Crystal	Symmetry	Case	Method	Remark	Result
sulphotsumoite (Bi3STe2)	-	Cd at the Bi position (Cd_Bi) (next to 3 Bi), 1 out of 18	rVV10	-	ΔE_sub 0.88 eV
Fe4Pt5	#139	-	PET-OMat-S (machine-learned potential)	-	elastic stiffness constant C44 95.53 GPa; Poisson's ratio νH in the Hill approximation 0.338; vL (polycrystal) 4.292 km s⁻¹; polycrystalline transverse sound velocity 2.124 km s⁻¹; θD^el 292.7 K
CaY8 (110) surface	#139	15.0 Å thick	BEEF-vdW	doubtful: it includes the strain energy of another functional's geometry	E_surf 1.09 J/m2
TiRu3P2	Pmc21	(010) surface, 13.6 Å film	PBEsol	-	E_vac − EF 4.01 eV
PPt3Sr4	#25	-	GAM	-	DOS near EF (about ±0.4 eV) 0.371 states/eV per atom
AgCa5	#12	-	PBEsol	-	θD^el 199.9 K
Cu3AsS4	P-43m	Co substituting for Cu, 1 in 12	BEEF-vdW	doubtful	M_tot per cell 2.216 μB
CuMo4Nb5	#123	-	PBEsol	-	V/N 16.0 Å^3/atom
Ti2Ni2GeSi	Pmc21	(010) surface, 14.0 Å film	HSE06	-	E_vac − EF 3.82 eV
K2MnCl4Br2	I4/mmm	(101) surface, 11.3 Å film	vdW-DF-C09	doubtful: it includes the strain energy of another functional's geometry	E_surf 0.23 J/m2
B4CaV (11-20) surface	#191	6.1 Å thick	BEEF-vdW	-	DOS near EF (about ±0.2 eV) 0.404 states/eV per atom
BaPd2InAl	P4/nmm	(100) surface, 9.1 Å film	PET-OMAD-S (machine-learned potential)	-	E_surf 0.77 J/m2
Cr2Ti	-	thin (10-10)-oriented layer, thickness ~8 Å, Mo replacing the outermost Cr atoms	optPBE-vdW	-	DOS near EF (about ±0.2 eV) 1.034 states/eV per atom
B4MoV2 (100) surface	#71	7.5 Å thick	r²SCAN	-	E_vac − EF 4.68 eV
Al2Mo4TaW	#166	Hf at the Ta position (Hf_Ta), 1 out of 4	PBEsol	-	DOS near EF (about ±0.4 eV) 0.950 states/eV per atom
WC-type niobium nitride	-	Sn at the Nb position (Sn_Nb), 1 out of 18	r2SCAN+SOC	-	DOS near EF (about ±0.4 eV) 0.237 states/eV per atom